Computed values

transition-state theory on HSE06-D3(BJ)//r²SCAN+rVV10 gives the reaction [C5H7O2]* + Mo(NMe2)4 → NMe2* + [C5H7O2]Mo(NMe2)3 (Mo(NMe2)4 = tetrakis(dimethylamido)molybdenum) at a full inhibitor layer of acetylacetone (enol) (bound by Hacac + NH2* → C5H7O2* + NH3; 3.4 per nm²) on a-Si3N4 with an areal density of 4.3 per nm² for NH2 and 4.3 per nm² for NH (A = 1.16 nm², P = 10 Pa) (remark: not checked against measurements; from a constrained structure, not a true saddle; its edge-sharing tetrahedra may be unusually reactive; one patch of a glass that a learned potential made; the slab has a lower form; with estimated vibrations) an activation energy of the reaction from the adsorbed state, from the local Arrhenius slope at 250 °C of 5.82 eV, a base-10 logarithm of the unimolecular rate constant from the adsorbed state in s⁻¹ at 250 °C of -43.0 and a log10 of the probability of reaction per gas-surface collision at 250 °C of -57.8. transition-state theory on optB88-vdW//r²SCAN+rVV10 predicts that the reaction O-H* + Hf(NO3)4 → O-Hf(NO3)3* + HNO3 at a full inhibitor layer of acetic acid (bound by AcOH + OH* → C2H3O2* + H2O; 3.4 per nm²), less one molecule per cell, on amorphous SiO2 with 4.1 OH/nm² (A = 1.45 nm², P = 10 Pa) (remark: not checked against measurements; one patch of a glass that a learned potential made; the slab has a lower form; with estimated vibrations) has an activation energy of the reaction from the adsorbed state, from the local Arrhenius slope at 250 °C of 0.70 eV, a base-10 logarithm of the unimolecular rate constant from the adsorbed state in s⁻¹ at 250 °C of 6.3, a lg(k_rev/s⁻¹), T = 250 °C of 12.8 and a log10 of the probability of reaction per gas-surface collision at 250 °C of -0.1.